Calculated properties

| Crystal | System | Functional | Remark | Result |
|---|---|---|---|---|
| Si(110), with one H on each top Si atom, then modified (added HCl: 4.8 per nm²) | recoil ejection of H from the surface, kick along the outward normal to the H atom, which has 1 H-Si bond to the surface and lies 0.81 Å below the highest atom, 1.25 nm² cell at 0 K, one trajectory after a recoil of 4.299 eV | r2SCAN molecular dynamics | - | gain in potential energy (at 1.92 fs) 0.57 eV; gain in potential energy (at 4.11 fs) 1.85 eV; gain in potential energy (at 6.99 fs) 3.01 eV; gain in potential energy (at 11.06 fs) 3.53 eV; gain in potential energy (at 18.39 fs) 3.79 eV; gain in potential energy (at 25.87 fs) 3.84 eV |
| α-cristobalite SiO2(101) with 4.9 single silanols per nm² | one impact of a neutral 50 eV Ar atom, normal incidence, impact parameters 0.60 Å to H (0.1 Å above the surface) and 1.31 Å to O (0.3 Å below), slab at 0 K, depth measured from the topmost host atom, positive inward | r2SCAN molecular dynamics | the total energy wasn't well conserved; one trajectory, not a mean | gain in potential energy (at 0.8 fs) -0.02 eV; gain in potential energy (at 5 fs) 0.05 eV; gain in potential energy (at 9.2 fs) 0.96 eV; gain in potential energy (at 13.4 fs) 4.99 eV; gain in potential energy (at 18.4 fs) 8.95 eV; gain in potential energy (at 23.6 fs) 6.74 eV |
| fluorinated monoclinic HfO2(-111), with 18.3 F per nm² | one impact of a neutral 50 eV Kr atom, incident along the normal, aimed at a point 0.1 Å from the highest Hf atom, on a line that passes 0.54 Å from F 1.8 Å above the top and 0.10 Å from Hf at the top, slab at 0 K, depths below the host's highest atom, negative above it | r2SCAN molecular dynamics | one trajectory, not a mean | gain in potential energy (at 1.2 fs) -0.01 eV; gain in potential energy (at 7.3 fs) 0.16 eV; gain in potential energy (at 13.4 fs) 1.91 eV; gain in potential energy (at 19.8 fs) 9.20 eV; gain in potential energy (at 27.6 fs) 8.61 eV; gain in potential energy (at 36.5 fs) 16.87 eV |
| pristine (100)-oriented Si0.5Ge0.5 surface with p(2×2)-ordered asymmetric dimers | one impact of a neutral 5 eV H atom, along the surface normal, targeted 0.1 Å off the highest Si atom, path 0.10 Å from Si (0.9 Å deep) and 1.97 Å from Ge (3.1 Å deep), 0 K slab, depth zero at the host's highest atom, positive downward | r2SCAN molecular dynamics | one trajectory, not a mean | gain in potential energy (at 0.3 fs) -0.14 eV; gain in potential energy (at 2.3 fs) -0.47 eV; gain in potential energy (at 4.2 fs) -1.50 eV; gain in potential energy (at 6 fs) 0.30 eV; gain in potential energy (at 6.9 fs) 4.70 eV; gain in potential energy (at 9.1 fs) -1.74 eV |
| initially bare cubic TaN(100), then modified (added Cl: 7.8 per nm²) | recoil ejection of Cl from the surface, 4.227 eV Cl recoil perpendicular to and away from the surface, outermost site, 1 Cl–Ta surface bond, cell area 0.77 nm², 0 K, one run | r2SCAN molecular dynamics | - | gain in potential energy (at 13.02 fs) 1.17 eV; gain in potential energy (at 24.98 fs) 2.16 eV; gain in potential energy (at 41.73 fs) 2.83 eV; gain in potential energy (at 64.18 fs) 3.25 eV; gain in potential energy (at 89.45 fs) 3.28 eV |
| (110)-oriented copper with 2.8 × 10¹⁴ nitrogen atoms/cm² added to its bare surface | recoil ejection of N from the surface, PKA: N with 4 N–Cu bonds to the surface, depth from topmost atom: 0.02 Å, E_PKA = 5.247 eV, direction: outward normal, cell: 0.72 nm², temperature: 0 K, one trajectory | r2SCAN molecular dynamics | - | gain in potential energy (at 6.47 fs) 0.65 eV; gain in potential energy (at 13.75 fs) 1.99 eV; gain in potential energy (at 21.32 fs) 3.22 eV; gain in potential energy (at 34.54 fs) 4.04 eV; gain in potential energy (at 51.32 fs) 4.44 eV; gain in potential energy (at 76.58 fs) 4.87 eV |
| initially bare Mo(100), then modified (added Cl: 7.6 per nm²) | recoil ejection of Cl from the surface, kick along the outward normal to the Cl atom, which has 2 Cl-Mo bonds to the surface and is outermost, 0.79 nm² cell at 0 K, one trajectory after a recoil of 4.761 eV | r2SCAN molecular dynamics | - | gain in potential energy (at 10.32 fs) 0.78 eV; gain in potential energy (at 22.79 fs) 1.93 eV; gain in potential energy (at 37.9 fs) 2.84 eV; gain in potential energy (at 53.11 fs) 3.37 eV; gain in potential energy (at 74.75 fs) 3.69 eV |
| clean TiN(100) after substituting O for N at 5.6 nm⁻² | recoil ejection of TiO from the surface, 11.17 eV outward normal kick, whole TiO moiety with shared ligands, anchored by 3 Ti-N, 1 Ti-O and 4 O-Ti bonds, Ti 0.27 Å below the highest atom, 0.71 nm² cell, 0 K, 1 trajectory | r2SCAN molecular dynamics | - | gain in potential energy (at 9.2 fs) 1.27 eV; gain in potential energy (at 19.35 fs) 2.99 eV; gain in potential energy (at 30.47 fs) 4.74 eV; gain in potential energy (at 43.15 fs) 5.98 eV; gain in potential energy (at 60.35 fs) 7.42 eV; gain in potential energy (at 79.23 fs) 8.59 eV |